{"compound": "A-lanthanum sesquioxide", "system": "F–Ge defect pair (F_O–Ge_La), charge +1, spin 1/2, on the O site with 6 La at a mean 2.73 Å, about Cs symmetry, nucleus: La with 6 O at 2.33 to 2.69 Å and 1 F at 2.69 Å, 3.97 Å from the atom with the most spin, mean of 2 alike", "method": "DD-PBE0 on HSE06 geometries", "remark": "this charge is never the stable one", "Voronoi atomic spin population ρ [electrons]": 0.005}